Q: What does BLYP+U give for MgZnS2 (space group P3m1) (3 + 3 superlattice)?
A: The hole effective mass mh* harmonically averaged over directions is 0.605 m_0, the G_VRH is 25.84 GPa, the isotropic Young's modulus in the Voigt–Reuss–Hill (VRH) scheme is 67.08 GPa, the Voigt-Reuss-Hill Poisson ratio ν_VRH is 0.298, the polycrystalline longitudinal elastic wave velocity vl is 5.637 km/s and the S-wave velocity of the polycrystalline material is 3.025 km/s.

Task: estimate the PBEsol result for Na4SiGeO6 (space group Cm) (2 + 2 superlattice) (remark: doubtful).
Answer: hole effective mass mh* harmonically averaged over directions 4.688 m_0